DFT results

monoclinic zirconium(IV) oxide, pair made of a F interstitial defect and a N-for-O substitution (F_i–N_O), charge -1, spin 1/2, on the O site with 3 Zr at a mean 2.09 Å, about C1 symmetry, nucleus: Zr with 6 O at 2.08 to 2.32 Å, 1 N at 2.12 Å and 1 F at 2.28 Å, 2.12 Å from the atom with the most spin
functional: HSE06 hybrid DFT
remark: this charge is never the stable one; the isotropic part is numerically unsure by about 3 MHz; the isotropic part lacks core polarization
isotropic component of the ⁹¹Zr hyperfine tensor: -6.08 MHz

ordered Hf0.5Zr0.5O2 (No. 7), pair made of an Al-for-Zr substitution and an Al-for-Hf substitution (AlZr–AlHf), polar orthorhombic phase, Hf and Zr in alternate (001) planes, charge -1, spin 1/2, about C1 symmetry, nucleus: Zr with 7 O at 2.01 to 2.40 Å, 2.4 Å from the atom with the most spin
functional: PBEsol on HSE06 geometries
remark: this charge is never the stable one; the isotropic part is numerically unsure by about 3 MHz; the isotropic part lacks core polarization
isotropic component of the ⁹¹Zr hyperfine tensor: 4.05 MHz